[r²SCAN molecular dynamics] bare α-quartz SiO2(0001), closed by siloxane bridges, one impact of a neutral 50 eV Ar atom, incident along the normal, on a line that passes 1.66 Å from O at the top and 1.59 Å from O 0.2 Å below the top, slab at 0 K (remark: the total energy wasn't well conserved; one trajectory, not a mean): maximum recoil energy of any Si target atom = 3.00 eV, maximum recoil energy of any O target atom = 11.71 eV